DFT results

According to r2SCAN+rVV10 with HSE06 band edges, substitutional lithium on the cadmium site in ordered Hg0.25Cd0.75Te (I-42m, No. 121) (2b position, fractional coordinates 0, 0, 0.5, optimal growth conditions for forming the defect) has a formation energy at the VBM for charge state +1 of 0.92 eV, a formation energy at the VBM for charge state 0 of 0.78 eV and a formation energy at the VBM for charge state -1 of 0.82 eV.
According to HSE06 hybrid DFT, a (110)-oriented SrVN2 surface (P2_1/c, No. 14) (terminated by half a layer of V2N4 over SrV, from the bulk band edges) has an electron affinity (EA) of 2.07 eV.
At the r2SCAN with HSE06 band edges level, Ti on Pt's site in Ba4PtTi2O10 (Cmce) (in the growth that favours it most) shows a midgap formation energy of 0.21 eV.
According to r2SCAN meta-GGA, a neutral missing terbium atom in Tb2Pd2Pb (P4/mbm, No. 127) (under terbium-rich conditions) has an unrelaxed defect formation energy of 3.39 eV and a change in total magnetic moment excluding 4f moments of 0.0 μ_B.
At the r2SCAN meta-GGA level, a (510)-oriented Sc5O2 surface (C2/c, No. 15) (terminated by O over 5 Sc) shows a WF of 3.38 eV.
According to r2SCAN meta-GGA, Ti4AlC3 (P6_3/mmc, No. 194) has a heat of formation of -0.91 eV per atom.
According to r2SCAN+U, a (001)-oriented SrV3O8 surface (C2/m, No. 12) (terminated by half a layer of Sr over O, from the bulk band edges) has an ionization potential of 4.53 eV.
At the HSE06 hybrid DFT level, a niobium antisite on the magnesium site in columbite MgNb2O6 (remark: further charges may be stable) shows a (2+/3+) triple donor level above the valence band of 3.43 eV, a (2+/3+) triple donor level below the conduction band of 1.87 eV, a (+/2+) double donor level above the valence band of 3.97 eV, a (+/2+) double donor level below the conduction band of 1.34 eV, a (0/+) donor level above the valence band of 4.33 eV and a (0/+) donor level below the conduction band of 0.98 eV.
According to r2SCAN+rVV10, a (010)-oriented In3AsSe2S surface (Pmn2_1, No. 31) (terminated by In over Se) has an E − E_VBM of occupied surface states of 0.16 eV and a mean in-plane tensile surface stress of 0.4 N/m.
At the r2SCAN+rVV10 level, the (001) surface of C12H8Cl2CoN4S2 (P-1) (ending in Cl over Cl, H and C) shows a mean in-plane tensile surface stress of 0.0 N/m.
According to r2SCAN meta-GGA, a neutral missing zinc atom in Sr2ZnGe2OS6 (P-42_1m, No. 113) (under zinc-rich conditions) has a net magnetic moment change Δμ of 0.0 μ_B.
According to r2SCAN meta-GGA, a (001)-oriented Ba8RhPtAu2 surface (P2/m, No. 10) (terminated by 2 Ba over 2 Ba and RhPt) has a WF of 2.30 eV.
At the r2SCAN meta-GGA level, Sc4PdAg3 (P4/mmm) shows a distance between the nearest scandium and palladium atoms of 2.87 Å and a distance between the nearest scandium and silver atoms of 2.94 Å.
According to HSE06 hybrid DFT, Si on Ga's site next to Si on In's site in CuAu-I ordered InGaAs2 (P-4m2) (an ordered alloy) (remark: Si_Ga–Si_In(+2) can rearrange into a lower defect) has an E_bind (Si_Ga^+ + Si_In^+ → (Si_Ga-Si_In)^2+, energy cost of separating the pair) of -0.31 eV.
At the r2SCAN meta-GGA level, a neutral In vacancy in Rh3In2S2 (R-3m) (site 3b at 0 0 0.5, In-rich) shows a formation enthalpy of 2.74 eV.
At the HSE06 hybrid DFT level, substitutional lithium on the beryllium site complexed with a missing oxygen atom in wurtzite BeO shows a total magnetisation (charge state +1) of 0 μ_B, a total magnetisation (charge state 0) of 1 μ_B and a total magnetisation (charge state -1) of 0 μ_B.
According to r2SCAN+rVV10, TlCaVO4 (P21/m) has a heat of formation of -2.53 eV per atom.
At the r2SCAN+rVV10 with HSE06 band edges level, substitutional fluorine on the oxygen site in pyrophyllite dehydroxylate (Al2Si4O11) (Wyck. 1a, frac. coords. 0 0 0) (remark: further charges may be stable) shows a photoluminescence linewidth at 300 K for recombination of a valence-band hole with the defect in charge state -1 of 0.87 eV.
At the r2SCAN with HSE06 band edges level, substitutional samarium on the titanium site in TiO2-II (in the growth environment that most promotes this defect) shows a formation energy at the VBM for charge state +1 of 3.55 eV and a formation energy at the VBM for charge state -1 of 4.08 eV.
At the r2SCAN+U level, a (11-1)-oriented NaMnGe2O6 surface (C2/c, No. 15) (terminated by NaO over Ge) shows a perpendicular relaxation of the outermost sodium atoms away from the slab's central plane of 0.25 Å and a perpendicular relaxation of the outermost oxygen atoms away from the slab's central plane of -0.19 Å.
At the HSE06 hybrid DFT level, a (001)-oriented BaSrTa2O7 surface (Immm, No. 71) (terminated by Ba over 2 O, from the bulk band edges) shows an electron affinity (EA) of 1.44 eV.
At the r2SCAN meta-GGA level, the (100) surface of Sr2In2O5 (C2/m) (ending in O over SrO) shows a perpendicular relaxation of the outermost oxygen atoms away from the slab's central plane of -0.08 Å.
According to r2SCAN with HSE06 band edges, F on Se's site in HgBeSe2 (Pna21) (site 4a at 0.05 0.6 0.67, in the growth that favours it most) has a formation energy at the VBM for charge state +1 of 0.48 eV, a formation energy at the VBM for charge state -1 of 2.88 eV, a formation energy at the VBM for charge state -2 of 5.46 eV and a formation energy at the VBM for charge state -3 of 7.46 eV.
At the r2SCAN meta-GGA level, a (112)-oriented tetragonal Rh2CoSb surface (terminated by Rh2CoSb over Rh2CoSb) shows a surface energy σ of 1.37 J/m².
According to r2SCAN meta-GGA, TlMo6O17 (P-3m1, No. 164) has a D(E_F) with spin-orbit interaction of 0.11 per eV per atom.
At the r2SCAN with HSE06 band edges level, substitutional chromium on the gallium site in ordered Ga0.75Al0.25P (I-42m, No. 121) (2a site (0, 0, 0), most favorable growth conditions for the defect) shows a formation energy at the VBM for charge state +1 of 0.86 eV, a formation energy at the VBM for charge state 0 of 1.50 eV, a formation energy at the VBM for charge state -1 of 2.86 eV and a formation energy at the VBM for charge state -2 of 4.95 eV.
At the r2SCAN meta-GGA level, a neutral missing iron atom in alpha-FeSi2 (under iron-rich conditions) shows a formation enthalpy of 0.66 eV.
At the HSE06 hybrid DFT level, a (01-12)-oriented Ba4HfO6 surface (R-3c, No. 167) (terminated by half a layer of Ba over O, from the bulk band edges) shows an electron affinity (EA) of -1.40 eV.
At the r2SCAN meta-GGA level, a (001)-oriented Bi2Mo3O12 surface (P2_1/c, No. 14) (terminated by O over Bi (out of BiO), O (out of BiO), O, MoO2 and O) shows a surface energy σ of 0.41 J/m².
According to r2SCAN meta-GGA, a (110)-oriented ordered Ba0.5Sr0.5Mg surface (Fm-3m, No. 225) (terminated by BaSrMg2 over BaSrMg2) has a surface energy σ of 0.48 J/m².
At the HSE06 hybrid DFT level, substitutional chlorine on the sulfur site in Ba3ThSe5S2 (Imm2, No. 44) shows a (-/+) transition level above the valence band of 0.99 eV and a (-/+) transition level below the conduction band of 1.49 eV.
According to PBE0, substitutional calcium on the zirconium site complexed with substitutional lanthanum on the zirconium site in monoclinic ZrO2 has an E_bind (Ca_Zr^2- + La_Zr^- → (Ca_Zr-La_Zr)^3-, energy cost of separating the pair) of -0.23 eV.